Ca5NbN4F2 (Amm2), neutral Ca interstitial, 36-atom cell, from the pure elements
functional: r²SCAN
E_f: 1.8 eV

monoclinic Ta₃RuSe₈ (Cm), point defect Ru_Se (q = 0) (site 1 of 4), 24-atom cell, from the pure elements
functional: r²SCAN+rVV10
E_f: 4.2 eV

tetragonal ScSbTe (I4/mmm), point defect Nᵢ (q = 0), 30-atom cell, from the pure elements
functional: PET-OMat-S (machine-learned potential)
E_f: 1.2 eV

orthorhombic MgHg₃Se₂Te₂ (Cmm2), point defect Hg_Mg (q = 0), 32-atom cell, from the pure elements
functional: MS-PBEl
E_f: 1.7 eV

tetragonal BaPd₂Ag₄ (I4/mmm), point defect V_Pd (q = 0), 28-atom cell, from the pure elements
functional: r²SCAN+SOC
remark: doubtful: it includes the strain energy of another functional's geometry
E_f: 1.6 eV

monoclinic LaY₂Lu₃O₉ (Cm), point defect Laᵢ (q = 0), 30-atom cell, from the pure elements
functional: HSE
remark: doubtful: it includes the strain energy of another functional's geometry
E_f: 7.3 eV

tetragonal Sc₃CoAu₂ (P4/mmm), point defect Sc_Co (q = 0), 24-atom cell, from the pure elements
functional: HSE
remark: doubtful: it includes the strain energy of another functional's geometry
E_f: 3.0 eV

VS (P-6m2), neutral B interstitial, 36-atom cell, S-rich
functional: GGA-PBEsol
E_f: 3.7 eV

monoclinic TiNiSi₄ (C2/m), point defect V_Ni (q = 0), 36-atom cell, from the pure elements
functional: rev-vdW-DF2
remark: doubtful: it includes the strain energy of another functional's geometry
E_f: 1.9 eV

orthorhombic SrMg₅Zn₂ (Immm), point defect V_Mg (q = 0) (9-fold site), 24-atom cell, from the pure elements
functional: r²SCAN
E_f: 1.2 eV

hexagonal Co₇P₄ (P-6m2), point defect V_Co (q = 0) (12-fold site), 33-atom cell, Co-rich
functional: PET-OMat-S (machine-learned potential)
E_f: -0.5 eV

Ba2GaAl4Si3 (P-4m2), neutral Ga-on-Si antisite (4-fold site), 40-atom cell, from the pure elements
functional: MACE-MPA-0 (machine-learned potential)
E_f: -0.4 eV

tetragonal Mg₉In₂Al (P4/mmm), point defect Mg_In (q = 0), 48-atom cell, from the pure elements
functional: HSE
remark: doubtful: it includes the strain energy of another functional's geometry
E_f: 0.5 eV

cubic Fe₇GaN₂ (Fm-3m), point defect V_N (q = 0), 40-atom cell, from the pure elements
functional: PET-OMat-S (machine-learned potential)
E_f: 1.1 eV

hexagonal LaIrGe (P6₃/mmc), point defect Hᵢ (q = 0), 24-atom cell, from the pure elements
functional: OFR2
remark: doubtful: it includes the strain energy of another functional's geometry
E_f: -0.4 eV

trigonal Ba₃ScPb₂O₉ (P-3m1), point defect V_Ba (q = 0) (site 2 of 2), 30-atom cell, from the pure elements
functional: LDA
remark: doubtful: it includes the strain energy of another functional's geometry
E_f: 10.2 eV

LaRu2Sb2 (P4/nmm), neutral La vacancy, 30-atom cell, from the pure elements
functional: r²SCAN+SOC
remark: doubtful: it includes the strain energy of another functional's geometry
E_f: 4.6 eV

hexagonal CeCuAl (P-62m), point defect V_Cu (q = 0) (next to 3 Al and 6 Ce), 27-atom cell, from the pure elements
functional: MACE-MPA-0 (machine-learned potential)
E_f: 0.8 eV

YPd3AuB (P-31m), neutral B interstitial, 36-atom cell, from the pure elements
functional: HSE
remark: doubtful: it includes the strain energy of another functional's geometry
E_f: 1.9 eV

orthorhombic RbKZnGe (Amm2), point defect V_Ge (q = 0) (site 1 of 2), 32-atom cell, from the pure elements
functional: r²SCAN
E_f: 2.2 eV

ZrSeTe, neutral Zr vacancy in a sheet, 36-atom cell, from the pure elements
functional: PET-OMAD-S (machine-learned potential)
E_f: 4.6 eV

tetragonal Y₄RuNi₃ (P4/mmm), point defect V_Ni (q = 0) (site 1 of 2), 32-atom cell, from the pure elements
functional: N12
remark: doubtful: it includes the strain energy of another functional's geometry
E_f: 1.1 eV

monoclinic Zr₆C₅O (C2/m), point defect V_Zr (q = 0) (site 1 of 2), 36-atom cell, from the pure elements
functional: r²SCAN
E_f: 7.0 eV

monoclinic HfZr₂Rh₂NiAl₃ (Cm), point defect Hf_Rh (q = 0), 27-atom cell, from the pure elements
functional: r²SCAN
E_f: 3.7 eV